DFT results

[CAM-B3LYP] hexagonal CdS, Ti at the Cd position (Ti_Cd), 12.5% Ti-doped: calculated gap between filled and empty levels = 3.461 eV, net spin moment of the cell = 1.999 μB, largest spin moment on one atom = 1.618 μB
[vdW-DF3-opt1] Hg4Zn3Te7 (Cm), Al substituting for Hg (site 4 of 4), 1 in 12: calculated gap between filled and empty levels = 0.000 eV
[HSE06] In6AlP4As3 (Cm), neutral In vacancy defect (Vac_In) (site 5 of 6), periodic cell with 42 atoms (remark: doubtful: the moment doesn't fit the electron count, so bands are partly filled on this k-mesh): calculated gap between filled and empty levels = 0.000 eV, net spin moment of the cell = 0.508 μB, largest spin moment on one atom = 0.329 μB
[optB88-vdW] orthorhombic MgGeN2, Si at the N position (Si_N) (site 2 of 2), 1 in every 16 substituted: calculated gap between filled and empty levels = 0.577 eV